Calculated properties

We ran HSE06+BSE on β-plumbous oxide and found that its R(589 nm) is 24.40 % and its refractive index at 589 nm is 2.952. Measurements on PbO (Pbcm) find a refractive index of 2.51 (massicot, at 589 nm). We ran DFT-PBEsol on Mg3ZnPb2S4Se2 in P1 ((001) in-plane biaxial strain of -0.75%) and found that its electron effective mass is 0.58 m0. We ran rev-vdW-DF2 on ZnN6 in P21/c and found that its cell volume per atom is 13.8 Å^3/atom. When Cu3InSn3Bi in Pmm2 is calculated with DFT-PBEsol, the mass per unit volume is 8.223 g/cc, the nearest-neighbor distance averaged over all atoms is 2.677 angstrom, the cell length a is 4.455 angstrom, the b lattice parameter is 8.238 angstrom, the c is 4.790 angstrom and the ⟨dNN⟩ (Cu site, 6-fold coordination) is 2.652 angstrom.